Simulation summary

At the N12 level, substitutional Al on the Si site (next to 4 Ni and 6 V) in VNiSi (P3m1) (substituted fraction x = 1/12) (remark: doubtful: it includes the strain energy of another functional's geometry) shows a ΔE<sub>sub</sub> of 0.84 eV.
At the r2SCAN+rVV10 level, substitutional Ni on the Si site in Fe<sub>2</sub>Al<sub>3</sub>Si (Fd-3m) (substituted fraction x = 1/4) shows a ΔE<sub>sub</sub> of 1.27 eV.
According to SCAN, Sn substituting for In (next to 2 As and 2 P) in InGa3P2As2 (Pmm2) (1 in 4) (remark: doubtful: it includes the strain energy of another functional's geometry) has a ΔE<sub>sub</sub> of 1.47 eV.
According to r2SCAN, substitutional Te on the S site in Cu<sub>3</sub>AsS<sub>4</sub> (P-43m) (substituted fraction x = 1/16) has a ΔE<sub>sub</sub> of 0.81 eV.
At the SCAN+rVV10 level, substitutional Cd on the Ga site (site 5 of 6) in Ga<sub>6</sub>AlSb<sub>7</sub> (P1) (substituted fraction x = 1/12) (remark: doubtful: it includes the strain energy of another functional's geometry) shows a ΔE<sub>sub</sub> of 0.50 eV.
According to r2SCAN, substitutional Sb on the Bi site in Pd<sub>5</sub>ZnBi (P4/mmm) (substituted fraction x = 1/4) has a ΔE<sub>sub</sub> of -0.67 eV.
At the PET-OMat-S (machine-learned potential) level, substitutional Mn on the Cu site in Ca<sub>2</sub>Pt<sub>3</sub>Cu (R-3m) (substituted fraction x = 1/4) shows a ΔE<sub>sub</sub> of 0.05 eV.
At the HSE06 level, Cu substituting for Ni in NiP2 (Pnnm) (1 in 8) shows a ΔE<sub>sub</sub> of 2.29 eV.
According to PBEsol, substitutional Pt on the Ni site in TiNiP (Pnma) (substituted fraction x = 1/8) has a ΔE<sub>sub</sub> of 0.59 eV.
According to r2SCAN+rVV10, substitutional Fe on the Ir site (5-fold site) in Ir<sub>5</sub>Ge<sub>7</sub> (I4mm) (substituted fraction x = 1/15) has a ΔE<sub>sub</sub> of 1.28 eV.
According to rev-vdW-DF2, substitutional Zr on the Hf site in Sc<sub>3</sub>HfPd<sub>4</sub> (R-3m) (substituted fraction x = 1/4) (remark: doubtful: it includes the strain energy of another functional's geometry) has a ΔE<sub>sub</sub> of 0.22 eV.
According to r2SCAN, substitutional Ag on the Rh site in FeRh<sub>2</sub>In (Fm-3m) (substituted fraction x = 1/16) has a ΔE<sub>sub</sub> of 1.41 eV.